{"formula": "isolated C⁰–S⁰ atom pair", "case": "zero of energy at infinitely separated atoms, lowest electronic state obtained", "xc": "scalar-relativistic PBE0", "remark": "not checked against measurements", "pair potential V(r) at r = 0.8 Å [eV]": 64.28, "pair potential V(r) at r = 0.9 Å [eV]": 34.91, "pair potential V(r) at r = 1 Å [eV]": 16.27, "pair potential V(r) at r = 1.1 Å [eV]": 5.016, "pair potential V(r) at r = 1.2 Å [eV]": -1.488, "pair potential V(r) at r = 1.3 Å [eV]": -5.017}
{"formula": "gas-phase dissociation InMe2(SiH3)⁻ → InMe(SiH3) + CH3⁻", "xc": "ωB97M-V//ωB97X-D3(BJ)", "remark": "not checked against measurements", "0 K dissociation energy [eV]": 3.28}
{"formula": "a free-standing (101) film of 6 cation layers cut from tetragonal (P42/nmc) HfO2", "case": "indexed on a 3.6 × 3.6 × 5.2 Å cell, 1×2 cell, bare, doped with 2 La for Hf and 1 O vacancy per 89 Å² cell, dopants in the middle layers", "xc": "one-shot HSE06 on r2SCAN+rVV10 orbitals and geometries", "remark": "not checked against measurements; the doped film is only metastable; the k-mesh can miss a band edge", "ionisation energy I measured to the upper of the slab's two vacuum levels [eV]": 7.88, "ionization energy of the surface with the lower vacuum level [eV]": 7.77, "electron affinity (EA) at the higher-vacuum-level face [eV]": 2.13, "EA (lower-vacuum-level face) [eV]": 2.02, "computed band gap Eg (counting any surface states) [eV]": 5.75}
{"formula": "ruthenium aluminide", "sg": "Pm-3m", "case": "Mo randomly substituted for Al, concentration 12% on the aluminum sublattice, 6.1 per 100 sites overall", "xc": "PBEsol", "root-mean-square displacement of atoms from their ideal lattice positions [Å]": 0.03, "largest principal strain against the perfect crystal at equal volume (in any cell, uncertain by up to 2 points) [%]": 0.1}
{"formula": "hexagonal gallium nitride", "case": "B replacing Ga (B_Ga), charge 0, atom: N with 4 Ga at 1.93 to 1.94 Å, 3.3 Å from the defect", "xc": "r2SCAN", "ground-state Bader charge of N [e]": -1.61, "change in N Bader charge relative to the perfect crystal [e]": 0.00}
{"formula": "gas-phase reaction e + SiH3O → SiH3 + O⁺ + 2e", "case": "parent molecule: siloxy radical", "xc": "B2GP-PLYP-D3(BJ)//ωB97X-D3(BJ)", "remark": "not checked against measurements", "thermodynamic threshold (T = 0 K) [eV]": 18.14}
{"formula": "Si-terminated MoSi2(10-11) slab (hexagonal bulk structure) with CH2C(CH)CH adsorbed", "xc": "rev-vdW-DF2", "remark": "this method missed its lab check", "energy of formation from CH4(g) and H2(g) [eV]": 3.36}
{"formula": "α-cristobalite SiO2(101) (4.9 single silanols per nm²) with adsorbed PCl3", "case": "not dissociated, surface concentration 0.61E14 cm-2", "xc": "r2SCAN+rVV10", "remark": "this method missed its lab check", "adsorption energy, defined as E(adsorbate/surface) − E(surface) − E(free adsorbate) [eV]": -0.45}